Simulation summary

B2 NiAl [Pm-3m], (221) surface, no spin
functional: r²SCAN
surface energy: 2.11 J/m2

(100)-oriented CaBe2Ge2 surface [P4/nmm, #129]
functional: r²SCAN
surface energy: 0.98 J/m2

(01-12)-oriented ferroelectric LiNbO3 surface [R3c, #161]
functional: r²SCAN
surface energy: 0.89 J/m2

(10-14)-oriented Pd3S2 surface [R32, #155]
functional: r²SCAN
surface energy: 0.62 J/m2

U2V2C3 [C2/m], (001) surface
functional: r²SCAN
surface energy: 2.03 J/m2

(10-11)-oriented BaLa3LuSi3O13 surface [P6_3, #173]
functional: r²SCAN
surface energy: 1.21 J/m2

(113)-oriented Pt12Ga3Sb surface [P4/mmm, #123]
functional: r²SCAN
surface energy: 1.56 J/m2

(103)-oriented WRuB6 surface [Imm2, #44]
functional: r²SCAN
surface energy: 3.28 J/m2